With r2SCAN, we obtain for perovskite CsCdF3 (ε_biax = +2% in the (001) plane, all other strains zero) a mean distance to the nearest neighbour of 2.454 Å, a shortest distance from Cd to its first shell of neighbours of 2.244 Å and a longest distance from Cd to its first shell of neighbours of 2.289 Å.
Calculations on La2GaAlO6 (space group P4/mmm, No. 123) with PBEsol yield a calculated band gap of 3.36 eV.
With PBEsol, we obtain for CuInW2O8 (space group C2/c) (-2.4% biaxial strain in the (100) plane) a hole mass (harmonic mean over directions) of 1.516 m_e, an energy relative to the unstrained cell of 9.372 meV/atom and a mean in-plane stress, positive in tension of -5.215 GPa.
With PBE, we obtain for an atomically thin sheet of VSeTe (both in-plane lattice constants changed by -1%) an ionization energy of 5.15 eV.